Simulation summary

Formula	System	Theory	Remark	Result
near-interface Si dangling bond (back bonds: 2 Si, 1 O) in HfO<sub>2</sub> on Si(001)	0.6 Å into the Si from interface 2, the lower (001) face of Si against HfO2, total charge +1, reaction: Si-H → bare Si + H in a nearby bond	HISS	one path at one site in one model; the same calculation in HSE06 missed its lab check	E<sub>TS</sub> − E<sub>FS</sub> 0.73 eV
As_2O≡Ga• centre near the interface of Al<sub>2</sub>O<sub>3</sub> on Ga-terminated GaAs(001)	0.5 Å into the GaAs from interface 2, the lower cation-terminated (001) face of GaAs against Al2O3, total charge 0, reaction: Ga• + H2O → Ga-OH + H	HISS	one path at one site in one model; the released atom ends up bonded, not free; the products have a lower arrangement; not checked against measurements	E<sub>TS</sub> − E<sub>FS</sub> 0.76 eV
an O vacancy near the interface of orthorhombic Hf0.5Zr0.5O2(100) on amorphous SiO2	0.7 Å into the orthorhombic Hf0.5Zr0.5O2 from interface 1, total charge 0, reaction: the O vacancy + H2 → 2 H on its cations	r2SCAN meta-GGA	one path at one site in one model; the H2 is bound to the site; a doubtful saddle; no saddle lies above both ends; more than one step, with one saddle converged; not checked against measurements	E<sub>TS</sub> − E<sub>FS</sub> 2.00 eV
bare (100) surface of MgO	etch step PF3(g) → F (on 2 Mg) + PF2 (on 2 Mg and 1 O) (PF3 breaking its P-F bond), simulation cell of 1.41 nm²	RPBE//r2SCAN+rVV10	not checked against measurements; the path starts from an adduct; the product is barely a minimum; the saddle covers only a later part of the step; the saddle covers only part of the step; the saddle may be that of another motion	E<sub>a</sub> (reverse) 0.01 eV
clean (10-10)-oriented slab of wurtzite ZnO	ligand transfer O* + Htfac → O-H* + tfac* (tfac = trifluoroacetylacetonate), which hands tfac to a top Zn atom (originally bonded to 3 O), surface area of 1.34 nm² per cell	rev-vdW-DF2//r2SCAN+rVV10	not checked against measurements; a higher saddle may lie on the way; a lower path may exist; the saddle covers only a later part of the step; the saddle covers only part of the step; the saddle may be that of another motion	E<sub>b</sub>,rev 0.37 eV
stepped silicon (001)-(2×1) surface, nonrebonded SB edge structure, all other surface sites capped by H	reaction SiH3* + H* → SiH2* + H2(g) (elimination from an adsorbed fragment; the group's H leaves with the other site's H) at two neighbouring atoms of a step's edge (Si-SiH3 and Si-H), A = 4.73 nm² per surface cell	RPBE//r2SCAN+rVV10	not checked against measurements; other bonds change too; the path's product lies well above the lowest	reverse activation barrier measured from the adsorbed final state 0.52 eV
near-interface Si dangling bond (back bonds: 2 Si, 1 O) in SiO<sub>2</sub> on Si(001)	1.2 Å into the Si from interface 1, total charge 0, reaction: Si-H + H2O → Si-OH + H2	HISS	one path at one site in one model; the products have a lower arrangement; not checked against measurements	E<sub>TS</sub> − E<sub>FS</sub> 1.31 eV; energy change of the reaction (products minus reactants) 0.17 eV
alpha-cristobalite SiO<sub>2</sub> (101) surface, single silanol coverage 4.9 /nm²	reaction O-Hf(NEtMe)3* + MeNH2 → O-Hf(NHMe)(NEtMe)2* + HNEtMe (co-reactant's ligand exchange; following O-H* + Hf(NEtMe)4 → O-Hf(NEtMe)3* + HNEtMe; the grafted Hf is bonded to one O and one OH of the surface), A = 1.63 nm² per surface cell	HSE06-D3(BJ)//r2SCAN+rVV10	r2SCAN+rVV10 missed its lab check on barriers; a barrierless path may exist; a lower path may exist; other bonds change too	reverse activation barrier measured from the adsorbed final state 0.98 eV
otherwise clean, 2×1-reconstructed (001) face of silicon with rebonded steps of type SB	reaction CH3* + H* → CH4(g) (recombinative desorption) at two neighbouring rebonded atoms at a step's foot (Si-CH3 and Ge-H), A = 4.73 nm² per surface cell	HSE06-D3(BJ)//r2SCAN+rVV10	r2SCAN+rVV10 missed its lab check on barriers; its electronic state is in doubt; other bonds change too; the steps were kept buckled, though a level form with spins is lower in some methods	reverse activation barrier measured from the adsorbed final state 1.39 eV
near-interface Si dangling bond (back bonds: 2 Si, 1 O) in Al<sub>2</sub>O<sub>3</sub> on Si(001)	0.6 Å into the Si from interface 2, the lower (001) face of Si against Al2O3, total charge +1, reaction: Si-H + H on an anion → bare Si + H2	HISS	one path at one site in one model; the same calculation in HSE06 missed its lab check	E<sub>TS</sub> − E<sub>FS</sub> 0.28 eV
2×1-reconstructed Ge(001), otherwise H-terminated	reaction GeH3* + H* → GeH2* + H2(g) (elimination from an adsorbed fragment; the group's H leaves with the other site's H) at the two atoms of one dimer (Ge-GeH3 and Ge-H), A = 2.56 nm² per surface cell	rev-vdW-DF2//r2SCAN+rVV10	not checked against measurements; a lower path may exist; may be too high, as the path was followed without spin; the path's product lies well above the lowest	reverse activation barrier measured from the adsorbed final state 0.36 eV
Si dangling bond back-bonded to two Si and one O near the interface of the HfO<sub>2</sub>/SiO<sub>2</sub>/Si(001) stack	0.5 Å into the Si from interface 4, the lower (001) face of Si against SiO2, total charge 0, reaction: Si-H + H2O → Si-OH + H2	r2SCAN+rVV10	one path at one site in one model; more than one step, with one saddle converged; the products have a lower arrangement; not checked against measurements	E<sub>TS</sub> − E<sub>FS</sub> 1.40 eV
oxygen vacancy near the a-Al<sub>2</sub>O<sub>3</sub>/a-InGa<sub>3</sub>Zn<sub>2</sub>O<sub>8</sub> interface	0.3 Å into the amorphous InGa3Zn2O8 from interface 1, total charge 0, reaction: the O vacancy + H2 → 2 H on its cations	HSE06 hybrid DFT	one path at one site in one model; the products have a lower arrangement; not checked against measurements	E<sub>TS</sub> − E<sub>FS</sub> 0.79 eV; energy change of the reaction (products minus reactants) 0.61 eV
an O vacancy near the interface of amorphous HfO2 on amorphous In2O3	1.0 Å into the amorphous HfO2 from interface 1, total charge 0, reaction: the O vacancy + H2 → 2 H on its cations	r2SCAN meta-GGA	one path at one site in one model; an end point may not be fully relaxed; may include a change elsewhere in the stack; more than one step, with one saddle converged; the path dips below its end; not checked against measurements	E<sub>TS</sub> − E<sub>FS</sub> 1.30 eV
O monovacancy close to the am-Al<sub>2</sub>O<sub>3</sub>/beta-Ga<sub>2</sub>O<sub>3</sub>(-201) heterointerface	1.1 Å into the amorphous Al2O3 from interface 1, total charge +1, reaction: H in the O vacancy → the vacancy + H on a nearby anion	HISS	one path at one site in one model; the products have a lower arrangement; not checked against measurements	E<sub>TS</sub> − E<sub>FS</sub> 0.10 eV; energy change of the reaction (products minus reactants) 2.28 eV
clean bixbyite In<sub>2</sub>O<sub>3</sub>(111)	ligand transfer O* + NbCl5 → O-NbCl4* + Cl*, which hands Cl to a top In atom (originally bonded to 5 O), surface area of 1.78 nm² per cell	RPBE//r2SCAN+rVV10	not checked against measurements; a higher saddle may lie on the way; other bonds change too	E<sub>b</sub>,rev 1.68 eV
Ru(0001), with a quarter layer of O in hcp hollows (2×2)	etch step *Ru + *OH + HBr(g) → *Ru-Br + H2O(g) (HBr turning OH into H2O; once the site has reacted with 1 HBr), surface area of 1.01 nm² per cell	RPBE//r2SCAN+rVV10	not checked against measurements; a barrierless path may exist; a higher saddle may lie on the way; a lower path may exist; the reference surface relaxed to a lower form; the saddle covers only a later part of the step; the saddle covers only part of the step; the saddle may be that of another motion	reverse reaction barrier with the products still adsorbed 0.14 eV
bare amorphous InGaZnO4	etch step *In + *OH + HCl(g) → *In-Cl + H2O(g) (HCl turning OH into H2O, with its Cl going to In; once the site has reacted with 1 HCl), 1.16 nm² cell	ωB97M-V//r2SCAN+rVV10	not checked against measurements; one patch of a glass that a learned potential made; other bonds change too; the reference surface relaxed to a lower form	reverse reaction barrier with the products still adsorbed 1.44 eV; highest overall barrier between any state and a later state, with the desorption step counted 1.33 eV
C3≡Si• dangling bond near the SiO<sub>2</sub>/4H-SiC polar-face interfaces, model 3	0.6 Å into the 4H-SiC from interface 1, the Si face, (0001), of 4H-SiC against SiO2, total charge 0, reaction: Si• + H2 → Si-H + H	LC-ωPBE	one path at one site in one model; the released atom ends up bonded, not free; the same calculation in HSE06 missed its lab check	E<sub>TS</sub> − E<sub>FS</sub> 2.74 eV
Pt(111) with 0.9 F per nm² on its terrace	etch step *PtF + *F → PtF2(g) (the Pt is an adatom, and takes F from the terrace), 1.07 nm² cell	rev-vdW-DF2//r2SCAN+rVV10	not checked against measurements; its electronic state is in doubt; the product is barely a minimum	reverse reaction barrier with the products still adsorbed 0.03 eV
a regular O atom near the interface of amorphous HfO2 on amorphous In3GaZn2O8	2.8 Å into the amorphous In3GaZn2O8 from interface 2, total charge +1, reaction: O-H → H on another O, sought towards the channel's middle	HISS	one path at one site in one model; the products have a lower arrangement; not checked against measurements	E<sub>TS</sub> − E<sub>FS</sub> 0.47 eV; energy change of the reaction (products minus reactants) -0.40 eV
fluorinated β-phase Ga<sub>2</sub>O<sub>3</sub>(010) with 11.6 F per square nanometre	ligand transfer F* + SiCl4 → Cl* + SiFCl3, which hands Cl to a top Ga atom (originally bonded to 3 F and 2 O; already with 2 Cl in place of as many F), surface area of 1.37 nm² per cell	rev-vdW-DF2//r2SCAN+rVV10	r2SCAN+rVV10 missed its lab check on barriers; other bonds change too; the surface is metastable, as it has a lower form	reverse reaction barrier with the products still adsorbed 2.28 eV
regular O atom near the a-Al<sub>2</sub>O<sub>3</sub>/a-InGaZn<sub>4</sub>O<sub>7</sub> interface	1.3 Å into the amorphous Al2O3 from interface 2, total charge +1, reaction: O-H → H on another O, sought towards the channel's middle	HSE06 hybrid DFT	one path at one site in one model; the products have a lower arrangement; not checked against measurements	E<sub>TS</sub> − E<sub>FS</sub> 0.33 eV
•Si≡N3 defect near the interface of Si<sub>3</sub>N<sub>4</sub> on polar-face GaN	1.0 Å into the amorphous Si3N4 from interface 2, the N face, (000-1), of GaN against Si3N4, total charge 0, reaction: Si• + H2 → Si-H + H	HISS	one path at one site in one model; the products have a lower arrangement; not checked against measurements	E<sub>TS</sub> − E<sub>FS</sub> 0.17 eV; energy change of the reaction (products minus reactants) 0.40 eV